First-principles data

At the MACE-MPA-0 (machine-learned potential) level, AlCo5 [Cmmm] shows a V/N of 11.3 A^3/atom. According to DFT (r2SCAN), C11b PdTi2 (+1.5% biaxial (110) strain at constant perpendicular cell length) has an average nearest-neighbor distance of 2.745 Å, a smallest first-neighbour distance of palladium of 2.745 Å and a d_max from Pd to its first coordination shell of 2.772 Å. According to PET-MAD-S 1.6 (machine-learned potential), In3Ga3As4P2 [P3m1] has a lowest zone-center optical phonon frequency (negative if imaginary) of 33.11 cm-1, an average lattice thermal conductivity at 300 K of 15.83 W/(m·K), a lattice thermal conductivity perpendicular to the c axis at 300 K of 17.78 W/(m·K), a κph ∥ c at 300 K of 11.94 W/(m·K) and a Tr(κL)/3 at 300 K with zero isotopic mass variance of 15.96 W/(m·K). At the DFT (r2SCAN) level, InCu2 [C2/c] (biaxial ε∥ = -1.2%, (010) plane) shows a d_max from In to its first coordination shell of 2.909 Å and a strain perpendicular to the (010) plane of 1.296 %. At the r2SCAN+D3(BJ) level, ordered SrRu2SiAs0.5P0.5 [Amm2] shows a mean density of states in a window of roughly ±0.2 eV centred on EF of 0.448 states/eV per atom. At the MACE-MPA-0 (machine-learned potential) level, AlGa2LaSb4 [C2/m] shows a lowest zone-center optical phonon frequency (negative if imaginary) of -36.55 cm-1. At the PET-OMat-S (machine-learned potential) level, Ti6MoW3Al2 [I4mm] shows a V/N of 16.2 A^3/atom. In the lab, Ge0.8Si0.2 (alloy, Fd-3m) shows a band gap of 0.86 eV (single crystal). According to hybrid DFT (HSE06), ordered Ge0.8Si0.2 [R3m] has a calculated VBM–CBM gap of 0.96 eV.